rVV10 predicts that Bi2S2Te (C2/m) (+0.75% uniaxial strain along [100]) (remark: doubtful: it relaxed to a cell whose proportions differ from the given one's by over 8%) has an energy relative to the unstrained cell of 0.268 meV/atom and a uniaxial stress, positive in tension of 0.390 GPa.

PET-OMAD-S (machine-learned potential) predicts that In2Te5 (I4/m) (-3% biaxial strain in the (001) plane) has an energy relative to the unstrained cell of 10.83 meV/atom and a mean in-plane stress, positive in tension of -1.960 GPa.

r2SCAN meta-GGA gives GaAlB2N4 (R3m) (+1% biaxial strain in the (0001) plane) an energy relative to the unstrained cell of 2.698 meV/atom and a mean in-plane stress, positive in tension of 5.532 GPa.

rev-vdW-DF2 gives TiGeO4 (I-4m2) (-1.2% biaxial strain in the (001) plane) an energy relative to the unstrained cell of 2.689 meV/atom and a mean in-plane stress, positive in tension of -3.220 GPa.

PET-OMat-S (machine-learned potential) predicts that BaAl2O4 (C2) (-2.4% uniaxial strain along [001]) has an energy relative to the unstrained cell of 4.135 meV/atom and a uniaxial stress, positive in tension of -2.820 GPa.

BLYP predicts that Cu2ScAlSe4 (I-42m) (+1.5% biaxial strain in the (001) plane) has an energy relative to the unstrained cell of 2.307 meV/atom and a mean in-plane stress, positive in tension of 1.006 GPa.

r2SCAN meta-GGA gives Na2Pd3O4 (Immm) (-2% uniaxial strain along [001]) an energy relative to the unstrained cell of 1.805 meV/atom and a uniaxial stress, positive in tension of -2.407 GPa.

DFT (PBEsol) predicts that BaCaZnTe3 (Cmcm) (+4.5% shear strain between [001] and [100]) has an energy relative to the unstrained cell of 4.113 meV/atom and a shear stress of 0.917 GPa.

DFT (PBEsol) gives delafossite AgInO2 (+2.4% uniaxial strain along [1-100]) an energy relative to the unstrained cell of 3.350 meV/atom and a uniaxial stress, positive in tension of 3.056 GPa.

DFT (PBEsol) predicts that wurtzite AlSb (P63mc) (-0.75% biaxial strain in the (0001) plane) has an energy relative to the unstrained cell of 1.280 meV/atom and a mean in-plane stress, positive in tension of -0.913 GPa.

DFT (PBEsol) predicts that VFeSb (F-43m) (-0.8% biaxial strain in the (001) plane) has an energy relative to the unstrained cell of 2.234 meV/atom and a mean in-plane stress, positive in tension of -2.837 GPa.

r2SCAN meta-GGA predicts that B3 ZnO (-1.6% biaxial strain in the (110) plane) has an energy relative to the unstrained cell of 4.270 meV/atom and a mean in-plane stress, positive in tension of -3.475 GPa.

r2SCAN+D3(BJ) gives InAl2B2As5 (R3m) (+3.38% shear strain between [11-20] and [0001]) an energy relative to the unstrained cell of 2.962 meV/atom and a shear stress of 1.406 GPa.

DFT (PBEsol) gives Ga4PAs2Sb (I-4) (-3% uniaxial strain along [110]) an energy relative to the unstrained cell of 7.516 meV/atom and a uniaxial stress, positive in tension of -3.494 GPa.

PET-OMAD-S (machine-learned potential) gives Hf2ScN (P6_3/mmc) (-1.2% uniaxial strain along [11-20]) an energy relative to the unstrained cell of 1.488 meV/atom and a uniaxial stress, positive in tension of -2.360 GPa.

Stillinger-Weber (force field) predicts that wurtzite CdS (+2.25% shear strain between [0001] and [1-100]) has an energy relative to the unstrained cell of 1.531 meV/atom and a shear stress of 0.884 GPa.

EAM (force field) predicts that δ-Pd2Al3 (+2% biaxial strain in the (11-20) plane, other dimensions held) has an energy relative to the unstrained cell of 6.344 meV/atom and a mean in-plane stress, positive in tension of 2.767 GPa.

DFT (PBEsol) gives IrN2 (P21/c) (-0.75% uniaxial strain along [100]) an energy relative to the unstrained cell of 1.202 meV/atom and a uniaxial stress, positive in tension of -5.674 GPa.

PET-OMat-S (machine-learned potential) gives MgCdSc8Zr2 (I4/mmm) (+0.8% biaxial strain in the (110) plane) an energy relative to the unstrained cell of 0.907 meV/atom and a mean in-plane stress, positive in tension of 0.764 GPa.

PET-OMat-S (machine-learned potential) predicts that Mg2HfZrN4 (P2/m) (+1.2% biaxial strain in the (010) plane) has an energy relative to the unstrained cell of 4.094 meV/atom and a mean in-plane stress, positive in tension of 4.693 GPa.

SOGGA11 predicts that In3GaAs3Sb (Pm) (+1.5% uniaxial strain along [001]) has an energy relative to the unstrained cell of 1.054 meV/atom and a uniaxial stress, positive in tension of 0.833 GPa.

DFT (PBEsol) predicts that IrAsTe (Pmn2_1) (-2% biaxial strain in the (100) plane) has an energy relative to the unstrained cell of 15.03 meV/atom and a mean in-plane stress, positive in tension of -6.113 GPa.

SevenNet-0 (machine-learned potential) gives CdNiC2O6 (R-3) (+2% biaxial strain in the (0001) plane, other dimensions held) an energy relative to the unstrained cell of 7.533 meV/atom and a mean in-plane stress, positive in tension of 5.486 GPa.

MS1 predicts that ordered Mg0.5Zn0.5O (Cmmm) (+1.5% biaxial strain in the (001) plane) has an energy relative to the unstrained cell of 2.805 meV/atom and a mean in-plane stress, positive in tension of 2.276 GPa.